| Formula | System | Theory | F_restoring on SiHCl2 at t = 18.39 fs [eV/Å] | F_restoring on SiHCl2 at t = 40.39 fs [eV/Å] | F_restoring on SiHCl2 at t = 64.59 fs [eV/Å] | F_restoring on SiHCl2 at t = 97.59 fs [eV/Å] | F_restoring on SiHCl2 at t = 156.99 fs [eV/Å] |
|---|---|---|---|---|---|---|---|
| H-passivated Si(110) (initially one H per top-layer Si) with HCl added at a coverage of 1.6 nm⁻² | recoil ejection of SiHCl2 from the surface, kick along the outward normal to the group SiHCl2 as a whole, which has 1 Si-Si bond to the surface and whose Si lies 1.09 Å below the highest atom, 1.25 nm² cell at 0 K, one trajectory after a recoil of 4.212 eV | r2SCAN molecular dynamics | 1.82 | 2.01 | 1.91 | 1.67 | 0.31 |